Simulation summary

| Crystal | Functional | Density of states within about 0.2 eV of the Fermi energy [states/eV per atom] |
|---|---|---|
| MnP-type NiSi | GGA-PBE | 0.266 |